First-principles data

Zr2NiAsP [P63/mmc], neutral Ni-on-Zr antisite, 30-atom cell by MVS → DOS near E_F (about ±0.4 eV) 0.380 states/eV per atom
F₃InTl [I4/mmm, no. 139], (100) surface, 8.6 Å film by r²SCAN+SOC → specific surface energy 0.32 J/m2
Cr5Ir4 [I4/mmm] by r²SCAN+rVV10 → volume per atom 12.7 Å³ per atom
LaY5Al4 [P4/mmm] by DFT-PBEsol → incompressibility 53 GPa
wolframite-type MoNiO₄, oxygen-site carbon (next to 2 Mo and 1 Ni), 1 in 32 by DFT (r2SCAN) (remark: not the ground state; doubtful: a label or description may not fit the structure that was computed) → avg. dopant–NN distance (3 neighbors) 1.825 Å
V3SiC [Cmcm], P substituting for C, 1 in 6 by hybrid DFT (HSE06) → substitution energy 1.74 eV
Se₆Sn₃Te₂Zr [P1, no. 1] by rev-vdW-DF2 (remark: doubtful: the cell and its end members may not have kept one structure) → ΔE_mix vs. Cc Zr₂Se₃Te and Cc Sn₂Se₃Te 29.25 meV/atom
Ga8P5As3 [R3m], neutral Ga-on-P antisite (site 2 of 5), 48-atom cell by DFT-PBEsol (remark: doubtful: the moment doesn't fit the electron count, so bands are partly filled on this k-mesh) → M_tot per cell 0.875 μ_B, largest atomic spin magnetic moment 0.112 μ_B
Ba₂CuO₈P₂, (001)-oriented film, about 13 Å thick, with S for the outermost O by DFT-PBEsol → E_vac − E_VBM 6.43 eV
Y2GeSb [Cmcm], (001) surface, 4.1 Å film by DFT (r2SCAN) → conduction band minimum below the vacuum level 3.13 eV
KNi₂Te₂ [Fmmm, no. 69] by DFT (LDA) → calculated energy band gap 0.00 eV
C₂GeNb₄Si [P6̄m2, no. 187], (112̄0) surface, 8.0 Å film by r²SCAN+D3(BJ) → specific surface energy 2.86 J/m2
U2PtC2 [I4/mmm], (110) surface, 7.4 Å film by DFT (LDA) → specific surface energy 1.79 J/m2
Pb2Ti3O8 [C2/m], (110) surface, 5.3 Å film by HISS → conduction band minimum below the vacuum level 2.16 eV
Mg2RhAu [Fm-3m], neutral Rh-on-Au antisite, 32-atom cell by HISS → DOS near E_F (about ±0.4 eV) 0.233 states/eV per atom
fluorite-type N₂U, (111) surface, 9.0 Å film by LDA (VWN)+SOC → calculated energy band gap 0.67 eV